Calculated properties

Crystal, Symmetry, Method, Average volume per atom [Å³ per atom]
PbB₂₆O₄₀, C2, HSE06, 12